First-principles data

DFT (r2SCAN) gives the (010) surface plane of triclinic Al2Mn3Si3 (space group P-1) (Si-terminated, with MnAl2 beneath) a surface energy of 1.56 J/m2.
r²SCAN+rVV10 predicts that the (101) surface of BiIn3Te2 (space group I4/mmm) (ending in half a plane of Bi over In) has a surface energy of 0.54 J/m2.
DFT (r2SCAN) predicts that the (001) surface plane of orthorhombic B4Mn3 (space group Immm) (Mn-terminated, with B beneath) has a surface energy of 2.36 J/m2.
DFT (r2SCAN) predicts that the (210) surface of Pt2Al (space group Pnma) (ending in PtAl over Pt) has a surface energy of 1.67 J/m2.
DFT (r2SCAN) gives the (010) surface plane of monoclinic strontium yttrium ruthenate (Sr2YRuO6) (space group P2_1/c) (O-terminated, with O and Sr beneath) a surface energy of 1.32 J/m2.
DFT (r2SCAN) predicts that the (11-20) surface plane of trigonal CuLaMgP2 (space group P3m1) (CuLaMgP2-terminated, with CuLaMgP2 beneath) has a surface energy of 0.99 J/m2.
r²SCAN+rVV10 gives the (100) surface plane of tetragonal In2S2Se (space group I4_1md) (terminated by half a plane of S, with In beneath) a surface energy of 0.57 J/m2.
DFT (r2SCAN) predicts that the (100) surface of RbNaLi6Si2O8 (space group C2/m) (ending in Rb over 2 O) has a surface energy of 0.66 J/m2.
DFT (r2SCAN) gives the (001) surface of V8O15 (space group P-1) (ending in O over V2O, O and O) a surface energy of 1.21 J/m2.
DFT (r2SCAN) predicts that the (001) surface plane of monoclinic BaCsLiO7P2 (space group P2_1/c) (Cs-terminated, with O beneath) has a surface energy of 0.33 J/m2.
DFT (r2SCAN) gives the (041) surface plane of orthorhombic B4RhY (space group Pbam) (terminated by 2 B, with B beneath) a surface energy of 1.92 J/m2.
DFT (r2SCAN) gives the (110) surface plane of sulvanite-type copper vanadium selenide (terminated by half a plane of Cu2Se2, with CuVSe2 beneath) a surface energy of 0.66 J/m2.
DFT (r2SCAN) gives the (103) surface plane of tetragonal Al2Co3Si (space group P4/mmm) (Al2Co3Si-terminated, with Al2Co3Si beneath) a surface energy of 2.07 J/m2.
DFT (r2SCAN) predicts that the (10-10) surface plane of hexagonal P3Sc7 (space group P6_3mc) (Sc-terminated, with 2 Sc beneath) has a surface energy of 1.38 J/m2.
DFT (r2SCAN) gives the (100) surface plane of rock-salt dysprosium phosphide (DyP-terminated, with DyP beneath) a surface energy of 0.84 J/m2.
DFT (r2SCAN) predicts that the (11-1) surface plane of α-Fe6Ga5 (terminated by half a plane of Fe, with Ga beneath) has a surface energy of 1.83 J/m2.